formula, space group, system, theory, remark, result
hcp argon, -, -, LDA, -, V/N 30.0 A^3/atom
BaIrPb, "P4/nmm, no. 129", at 4 GPa, LDA, -, "near-Fermi-level density of states (DOS, window half-width ≈ 0.2 eV) 0.700 states/eV per atom"
WAu3Ni, C2/c, -, PBEsol, -, "near-Fermi-level density of states (DOS, window half-width ≈ 0.2 eV) 0.696 states/eV per atom"
CuCPS, "Pm, no. 6", -, r2SCAN, -, V/N 18.6 A^3/atom
TaW2, "Fd-3m, no. 227", -, PBEsol, -, V/N 17.0 A^3/atom
Mn4Ni5, "I4/mmm, no. 139", "+3% biaxial strain in the (001) plane, other dimensions held", r2SCAN, not the ground state, net magnetization 2.08 μB per atom
Nb2AsP, "Cm, no. 8", "+3% uniaxial strain along [001], other dimensions held", r2SCAN, -, ⟨d_NN⟩ 2.586 angstrom; shortest center-to-vertex distance in the As coordination polyhedron 2.616 angstrom; longest center-to-vertex distance in the As coordination polyhedron 2.659 angstrom
La3Cu2Sn4, "C2/m, no. 12", -2% biaxial strain in the (100) plane, r²SCAN+SOC, -, "near-Fermi-level density of states (DOS, window half-width ≈ 0.2 eV) 0.429 states/eV per atom"
K2Sb2SSe3, "P1, no. 1", at 2 GPa, PBEsol, -, m_e* 0.26 m₀
Pu3Ga, "P4mm, no. 99", -, rMS-RPBEl, -, "near-Fermi-level density of states (DOS, window half-width ≈ 0.4 eV) 2.451 states/eV per atom; largest local spin magnetic moment μ_spin 3.988 Bohr magnetons"
Mo2VSe2Te4, "P3m1, no. 156", -, rev-vdW-DF2, -, V/N 24.3 A^3/atom
AlGaV2O8, "P-1, no. 2", -, PBEsol, -, E_form -2.41 eV/atom
Nb3Ru5Ni4, Pmmm, -, HSE06, -, E_form -0.25 eV/atom
Sc3SbTe2, "C2/m, no. 12", Immm order, vdW-DF2, -, "near-Fermi-level density of states (DOS, window half-width ≈ 0.4 eV) 0.744 states/eV per atom"
FePt3Cd2, "P4/mmm, no. 123", -, HSE06, -, computed bandgap energy 0.00 eV
Hf6Ga2Si, P4/mmm, -, MACE-MPA-0 (machine-learned potential), without LO-TO splitting, highest Γ-point phonon frequency 495 cm-1